Calculated properties

Within PET-OMat-S (machine-learned potential), tetragonal MgWRu₂ (space group P4/mmm, #123) is found to have an incompressibility of 170 GPa.
Within PET-OMat-S (machine-learned potential), hexagonal Ti₃AuN (space group P6₃/mmc, #194) is found to have an incompressibility of 152 GPa.
Within GGA-PBEsol, hexagonal BeO (beryllium oxide) (space group P6₃/m, #176) is found to have an incompressibility of 173 GPa. As measured, BeO (P63mc) has a bulk modulus of 214 GPa (ultrasonics).
Within GGA-PBEsol, cubic NiAu₇ (space group Fm3̄m, #225) is found to have an incompressibility of 179 GPa.
Within PET-OMat-S (machine-learned potential), orthorhombic V₂PtSi₂ (space group Immm, #71) is found to have an incompressibility of 180 GPa.
Within GGA-PBEsol, trigonal FrAu₃S₂ (space group P3̄m1, #164) is found to have an incompressibility of 12 GPa.
Within WC, tetragonal CdSc₂Ag (space group P4/mmm, #123) is found to have an incompressibility of 90 GPa.
orthorhombic RhPt₂Zn (space group Cmmm, #65) was studied in rev-vdW-DF2, where its incompressibility equals 228 GPa.
hexagonal Ca₃N₂ (calcium nitride) (space group P6₃/mmc, #194) was studied in r²SCAN, where its incompressibility equals 72 GPa.
Within GGA-PBEsol, cubic Ca₂Ru (space group Fm3̄m, #225) is found to have an incompressibility of 42 GPa.
GaSb2BP4 (space group Pm) was studied in GGA-PBEsol, where its incompressibility equals 41 GPa.
Within r²SCAN, LaYO3 (space group R-3) is found to have an incompressibility of 126 GPa.